Q: What does r2SCAN meta-GGA give for ErNi₂P₂ (erbium nickel phosphide) (space group I4/mmm)?
A: The ΔHf is -1.09 eV atom⁻¹.

Q: What does r²SCAN+rVV10 give for the (211) face of LaRh intermetallic (space group Pm3̄m)?
A: The surface energy per unit area is 1.04 J/m².